Computed values

NbP (I41md), (110) surface, 4.7 Å film / DFT-PBE / surface energy 2.0 J/m2
Ti-Ag compound Ti₂Ag (I4/mmm), (001) slab, 5.9 Å film / PBE+rVV10L (remark: doubtful: it includes the strain energy of another functional's geometry) / surface energy 2.9 J/m2
Ag-Cd compound AgCd (P6̄m2), (112̄0) slab, 10.5 Å film / PET-MAD-S 1.6 (machine-learned potential) / surface energy 0.8 J/m2
hcp Re (P63/mmc), (11-20) surface, 9.7 Å film / DFT-PBEsol (remark: doubtful: it includes the strain energy of another functional's geometry) / surface energy 3.5 J/m2
InAl₂P₂As (P3m1), (112̄0) slab, 4.0 Å film / MACE-MPA-0 (machine-learned potential) / surface energy 0.6 J/m2
ordered PbS₀.₅Se₀.₅ (R3̄m), (112̄0) slab, 4.2 Å film / DFT (LDA) (remark: doubtful: it includes the strain energy of another functional's geometry) / surface energy 0.4 J/m2
SnSi₃CGe₃ (Cm), (010) slab, 3.8 Å film / DFT-PBE (remark: doubtful: it includes the strain energy of another functional's geometry) / surface energy 0.8 J/m2
marcasite-type iron diselenide, (100) slab, 11.7 Å film / DFT-PBE (remark: doubtful: it includes the strain energy of another functional's geometry) / surface energy 1.7 J/m2
CuPt-ordered InGaP2 (R3m), (11-20) surface, 7.9 Å film / DFT-PBEsol / surface energy 0.7 J/m2
ordered In₀.₈Ga₀.₂P (R3m), (112̄0) slab, 4.2 Å film / SevenNet-0+D3(BJ) (machine-learned potential) / surface energy 0.7 J/m2
anduoite (ruthenium diarsenide), (100) slab, 8.1 Å film / DFT-PBE (remark: doubtful: it includes the strain energy of another functional's geometry) / surface energy 2.0 J/m2
TiGeSi (C2/c), (001) surface, 4.4 Å film / DFT (LDA) (remark: doubtful: it includes the strain energy of another functional's geometry) / surface energy 1.9 J/m2
Na3As-type rubidium antimonide, (0001) slab, 22.3 Å film / r2SCAN+D4 (remark: doubtful: it includes the strain energy of another functional's geometry) / surface energy 0.2 J/m2
w-boron nitride (P6₃mc), (101̄0) slab, 4.4 Å film / revPBE (remark: doubtful: it includes the strain energy of another functional's geometry) / surface energy -0.7 J/m2
Sr-Ga compound SrGa₄ (I4/mmm), (100) slab, 6.6 Å film / DFT-PBE (remark: doubtful: it includes the strain energy of another functional's geometry) / surface energy 0.6 J/m2
ordered Mg₀.₅Zn₀.₅O (P3m1), (112̄0) slab, 4.9 Å film / DFT-r2SCAN (remark: doubtful: it includes the strain energy of another functional's geometry) / surface energy 1.4 J/m2
arsenopyrite iron arsenic sulfide, (001) slab, 10.5 Å film / DFT (LDA) (remark: doubtful) / surface energy 1.5 J/m2
MnP-type platinum silicide, (100) slab, 11.2 Å film / optB88-vdW (remark: doubtful: it includes the strain energy of another functional's geometry) / surface energy 1.7 J/m2
FeCo2 (P-3m1), (0001) surface, 18.5 Å film / PET-OMat-S (machine-learned potential) / surface energy 2.1 J/m2
TiWO₅ (titanium tungsten oxide) (Pmn2₁), (100) slab, 3.8 Å film / revPBE (remark: doubtful: it includes the strain energy of another functional's geometry) / surface energy 0.3 J/m2
W-Mo compound WMo₂ (P3̄m1), (101̄0) slab, 7.7 Å film / PET-MAD-S 1.6 (machine-learned potential) / surface energy 3.4 J/m2
Ti-Cu-Al compound TiCuAl₂ (Pmn2₁), (100) slab, 4.1 Å film / DFT-PBE (remark: doubtful: it includes the strain energy of another functional's geometry) / surface energy 1.5 J/m2
CsCl-type VFe, (110) slab, 6.0 Å film / MACE-MPA-0 (machine-learned potential) / surface energy 2.3 J/m2
LiTiO₂ (lithium titanium oxide) (I4₁/amd), (001) slab, 8.4 Å film / SevenNet-l3i5 (machine-learned potential) / surface energy 0.8 J/m2